Q: What does r2SCAN give for W interstitial in a-GeS2 (q = +2, ensemble mean over amorphous models, lowest-energy site in each) (remark: this method missed its lab check; a learned potential made the glass; the guest binds to a flaw of the glass in some cells)?
A: The distance from W to its nearest atom is 2.15 Å.